DFT results

Task: estimate the AMSET without the carriers' screening of phonons (r2SCAN's bands fitted to HSE06's, with spin-orbit coupling) result for Ba2CuScO4 (P4/mmm).
Answer: relative contribution of polar optical phonons to electron scattering in the pure crystal at 600 K 98 %, AMSET peak σS² along the most favourable axis divided by σS² along the least favourable axis at equal n-type doping and 600 K 5.3, n-type PF_max at 600 K (AMSET, best axis) 4.4 μW/(cm K²), electrical conductivity at an electron concentration of 10¹⁹ cm⁻³ and 600 K (AMSET) 3 S/cm and μ<sub>e</sub> (n = 10¹⁹ cm⁻³, 600 K, AMSET) 2 cm²/Vs

Task: estimate the AMSET without the carriers' screening of phonons (r2SCAN's bands fitted to HSE06's, with spin-orbit coupling) result for In<sub>2</sub>ZnTeS<sub>3</sub> (P2/m).
Answer: relative contribution of polar optical phonons to electron scattering in the pure crystal at 600 K 97 %, AMSET peak σS² along the most favourable axis divided by σS² along the least favourable axis at equal n-type doping and 600 K 9.5, n-type PF_max at 600 K (AMSET, best axis) 11.8 μW/(cm K²), electrical conductivity at an electron concentration of 10¹⁹ cm⁻³ and 600 K (AMSET) 62 S/cm and μ<sub>e</sub> (n = 10¹⁹ cm⁻³, 600 K, AMSET) 39 cm²/Vs

Q: What does AMSET without the carriers' screening of phonons (r2SCAN's bands fitted to HSE06's, with spin-orbit coupling) give for ZnIn2Se4 (I-4)?
A: The relative contribution of polar optical phonons to electron scattering in the pure crystal at 600 K is 97 %, the AMSET peak σS² along the most favourable axis divided by σS² along the least favourable axis at equal n-type doping and 600 K is 1.3, the n-type PF_max at 600 K (AMSET, best axis) is 4.5 μW/(cm K²), the electrical conductivity at an electron concentration of 10¹⁹ cm⁻³ and 600 K (AMSET) is 141 S/cm and the μ<sub>e</sub> (n = 10¹⁹ cm⁻³, 600 K, AMSET) is 88 cm²/Vs.

Task: estimate the AMSET without the carriers' screening of phonons (r2SCAN's bands fitted to HSE06's, with spin-orbit coupling) result for BeHgSe<sub>2</sub> (I-42d).
Answer: relative contribution of polar optical phonons to electron scattering in the pure crystal at 600 K 98 %, AMSET peak σS² along the most favourable axis divided by σS² along the least favourable axis at equal n-type doping and 600 K 1.4, n-type PF_max at 600 K (AMSET, best axis) 3.3 μW/(cm K²), electrical conductivity at an electron concentration of 10¹⁹ cm⁻³ and 600 K (AMSET) 97 S/cm and μ<sub>e</sub> (n = 10¹⁹ cm⁻³, 600 K, AMSET) 60 cm²/Vs

Q: What does AMSET without the carriers' screening of phonons (r2SCAN's bands fitted to HSE06's, with spin-orbit coupling) give for Ga<sub>2</sub>AgAsSe<sub>2</sub> (I-4m2)?
A: The relative contribution of polar optical phonons to electron scattering in the pure crystal at 600 K is 95 %, the AMSET peak σS² along the most favourable axis divided by σS² along the least favourable axis at equal n-type doping and 600 K is 1.4, the n-type PF_max at 600 K (AMSET, best axis) is 7.9 μW/(cm K²), the electrical conductivity at an electron concentration of 10¹⁹ cm⁻³ and 600 K (AMSET) is 401 S/cm and the μ<sub>e</sub> (n = 10¹⁹ cm⁻³, 600 K, AMSET) is 250 cm²/Vs.

Q: What does AMSET without the carriers' screening of phonons (r2SCAN's bands fitted to HSE06's, with spin-orbit coupling) give for MgCdGe2P4 (I-4)?
A: The relative contribution of polar optical phonons to electron scattering in the pure crystal at 600 K is 93 %, the AMSET peak σS² along the most favourable axis divided by σS² along the least favourable axis at equal n-type doping and 600 K is 1.1, the n-type PF_max at 600 K (AMSET, best axis) is 53.0 μW/(cm K²), the electrical conductivity at an electron concentration of 10¹⁹ cm⁻³ and 600 K (AMSET) is 119 S/cm and the μ<sub>e</sub> (n = 10¹⁹ cm⁻³, 600 K, AMSET) is 74 cm²/Vs.

Q: What does AMSET without the carriers' screening of phonons (r2SCAN's bands fitted to HSE06's, with spin-orbit coupling) give for ZnBeSi<sub>2</sub>As<sub>4</sub> (I-4)?
A: The relative contribution of polar optical phonons to electron scattering in the pure crystal at 600 K is 89 %, the AMSET peak σS² along the most favourable axis divided by σS² along the least favourable axis at equal n-type doping and 600 K is 1.0, the n-type PF_max at 600 K (AMSET, best axis) is 61.1 μW/(cm K²), the electrical conductivity at an electron concentration of 10¹⁹ cm⁻³ and 600 K (AMSET) is 191 S/cm and the μ<sub>e</sub> (n = 10¹⁹ cm⁻³, 600 K, AMSET) is 119 cm²/Vs.

Q: What does AMSET without the carriers' screening of phonons (r2SCAN's bands fitted to HSE06's, with spin-orbit coupling) give for SbS<sub>2</sub> (P2<sub>1</sub>)?
A: The relative contribution of polar optical phonons to electron scattering in the pure crystal at 600 K is 96 %, the AMSET peak σS² along the most favourable axis divided by σS² along the least favourable axis at equal n-type doping and 600 K is 11.9, the n-type PF_max at 600 K (AMSET, best axis) is 37.5 μW/(cm K²), the electrical conductivity at an electron concentration of 10¹⁹ cm⁻³ and 600 K (AMSET) is 23 S/cm and the μ<sub>e</sub> (n = 10¹⁹ cm⁻³, 600 K, AMSET) is 15 cm²/Vs.